First-principles data

A Bi_Si-Pt_Si pair in c-Si (charge 0, spin 1/2, about Cs symmetry, nucleus: Si with 3 Si at 2.32 to 2.35 Å and 1 Pt at 2.33 Å, 2.33 Å from the atom with the most spin) was studied in HSE06 (remark: the ground state is unsure; rough, as it's sensitive to the k-mesh; the isotropic part lacks core polarization), where its ²⁹Si isotropic hf coupling (Axx + Ayy + Azz)/3 equals -4.05 MHz and its A_dip(²⁹Si) (A∥ = A_iso + 2A_dip) equals -7.83 MHz.

Within DD-PBE0 on HSE06 geometries, a Cl_C-P_Si pair in 4H-SiC (4H polytype, charge +1, spin 1/2, on the hexagonal site of C and the hexagonal site of Si, about Cs symmetry, nucleus: Si with 4 C at 1.89 to 1.90 Å, 2.65 Å from the atom with the most spin) (remark: the isotropic part lacks core polarization) is found to have a ²⁹Si isotropic hf coupling (Axx + Ayy + Azz)/3 of -0.19 MHz and an A_dip(²⁹Si) (A∥ = A_iso + 2A_dip) of -1.46 MHz.